Q: What does HSE06 give for Ga2GeS [I-42d]?
A: The lattice constant a is 5.602 Å, the lattice constant c is 11.38 Å, the density is 4.542 g/cm³, the mean distance to the nearest neighbour is 2.430 Å and the mean distance from Ge to its 4 nearest neighbours is 2.422 Å.